DFT results

| Compound | Symmetry | System | Functional | Remark | Effective mass of electrons [m_0] |
|---|---|---|---|---|---|
| monoclinic Hg4TeSO8 | P2 | - | r2SCAN+D3(BJ) | - | 0.34 |
| monoclinic SnGeO3 | P21/c | 2D slab, 1 layer | DFT-r2SCAN | - | 0.68 |
| trigonal Rb2NaMnH6 | P-3m1 | - | r2SCAN+SOC | - | 1.34 |
| monoclinic IrPS3Se | C2/m | - | rVV10 | doubtful | 0.78 |
| monoclinic BaSrCaPbSe4 | P2/m | - | HLE17 | doubtful | 0.58 |
| monoclinic Li2ZnSiS2Te2 | C2 | - | DFT-PBEsol | doubtful | 0.31 |
| triclinic Li4Si2Se3S3 | P1 | - | DFT-HSE06 | doubtful | 0.51 |
| monoclinic Bi3AsSe3 | P21/m | - | DFT-r2SCAN | - | 0.25 |
| Sc2InN3 | I4/mmm | - | DFT-HSE06 | doubtful | 0.34 |
| CdZn4S2Te3 | R3m | - | r2SCAN+D3(BJ)+SOC | - | 0.15 |
| rhombohedral ZrBrCl | R3m | 2D slab, 2 layers | HSE06+D3(BJ) | - | 0.79 |
| triclinic RbNbI4Cl2 | P-1 | - | DFT-HSE06 | doubtful | 1.07 |
| CsK4H5 | C2/m | - | DFT-r2SCAN | - | 0.60 |
| monoclinic Cu2CdSiSSe3 | Cm | - | DFT-r2SCAN | - | 0.14 |
| monoclinic Mo5S3Se7 | Cm | - | MS0 | doubtful | 0.63 |
| monoclinic Hf5S6Se4 | C2/m | 2D slab, 2 layers | rVV10 | doubtful | 0.53 |
| cubic KNa3Nb4O12 | Im-3m | - | DFT-r2SCAN | doubtful | 0.42 |
| ScSCl | Pmmn | sheet, 1 layer | TASK | - | 0.89 |
| tetragonal Al2SiSe | I-42d | - | DFT-PBEsol | - | 0.35 |
| monoclinic CoCl3 (cobalt trichloride) | C2/m | 2D slab, 3 layers | r2SCAN+rVV10 | doubtful | 4.02 |
| monoclinic In8Te2Se3S3 | Cm | 2D slab, 2 layers | HISS | - | 0.20 |
| cubic Cs2GeBr6 | Fm-3m | - | DFT-PBEsol | - | 0.36 |
| LaY3Hf3ZrO14 | R-3m | - | DFT-r2SCAN | - | 0.72 |
| triclinic Si2Sb2TeS5 | P1 | - | PBEsol+D3(BJ) | doubtful | 0.58 |
| monoclinic Rb2K2AuBr2Cl | P2/m | - | HLE17 | - | 0.87 |
| orthorhombic BeZnS2 | Pmn21 | - | DFT-PBEsol | - | 0.39 |
| hexagonal GeI2 (germanium diiodide) | P63mc | - | rVV10 | - | 0.28 |
| monoclinic In5GaTeSe5 | Cm | 2D slab, 1 layer | rVV10 | - | 0.16 |
| monoclinic Be4SbAsN6 | Cm | - | DFT-HSE06 | - | 0.43 |
| orthorhombic NaHF2 (sodium hydrogen difluoride) | Pnnm | - | DFT (LDA) | - | 0.59 |
| MgHfO3 | R-3 | - | DFT-r2SCAN | doubtful: two programs disagree under PBEsol | 2.06 |
| tetragonal Ga2Te5 (digallium pentatelluride) | I4/m | - | DFT (LDA) | - | 0.15 |